Calculated properties

| Crystal | System | Method | Remark | Result |
|---|---|---|---|---|
| diamond (carbon) | substitutional sulfur complexed with substitutional sulfur (S_C–S_C), charge +1, spin 1/2, about C2h symmetry, nucleus: C with 4 C at 1.54 to 1.58 Å, 2.62 Å from the atom with the most spin, mean of 4 alike | HSE06 | - | isotropic HFCC for ¹³C 7.87 MHz; anisotropic ¹³C HFC A_aniso (A∥ = A_iso + 2A_aniso) 0.54 MHz; integrated spin magnetization in the atom's Voronoi volume 0.002 electrons; site-projected net spin of s character (PAW sphere) 0.001 electrons; l = 1 component of the spin population in the atom's PAW sphere -0.001 electrons |
| 4H-silicon carbide | substitutional aluminum on the silicon site complexed with a carbon-on-silicon antisite (Al_Si–C_Si), 4H polytype, charge 0, spin 1/2, on the quasi-cubic site of Si and the quasi-cubic site of Si, about C1 symmetry, nucleus: C with 4 Si at 1.88 to 1.90 Å, 2.99 Å from the atom with the most spin | r2SCAN on HSE06 geometries | in a test radical the isotropic part was over 25% off the all-electron value | isotropic HFCC for ¹³C 13.7 MHz; anisotropic ¹³C HFC A_aniso (A∥ = A_iso + 2A_aniso) 8.45 MHz |